Au2Pd5V [I4/mmm] | r²SCAN | V 3d orbital occupancy per atom 3.6 | occupied V 3d band centre relative to E_F -2.13 eV | Pd 4d orbital occupancy per atom 9.3 | occupied Pd 4d band centre relative to E_F -2.77 eV | Au 5d orbital occupancy per atom 9.7 | occupied Au 5d band centre relative to E_F -4.16 eV
RbKB2F8 [R-3m] | r²SCAN | Rb 4p orbital occupancy per atom 6.0 | normalized first moment of the occupied Rb 4p projected density of states about the VBM -6.09 eV | K 3p orbital occupancy per atom 6.0 | normalized first moment of the occupied K 3p projected density of states about the VBM -8.56 eV | B 2p orbital occupancy per atom 0.8 | normalized first moment of the occupied B 2p projected density of states about the VBM -3.91 eV
Au2AgCuMg2Sc2 [P-4m2] | r²SCAN | Au 5d orbital occupancy per atom 9.7 | occupied Au 5d band centre relative to E_F -5.19 eV
palladium selenite [C2/m] | r2SCAN+rVV10 | Pd 4d orbital occupancy per atom 8.5 | normalized first moment of the occupied Pd 4d projected density of states about the VBM -2.00 eV | Se 4p orbital occupancy per atom 2.1 | normalized first moment of the occupied Se 4p projected density of states about the VBM -6.02 eV | O 2p orbital occupancy per atom 4.7 | normalized first moment of the occupied O 2p projected density of states about the VBM -4.41 eV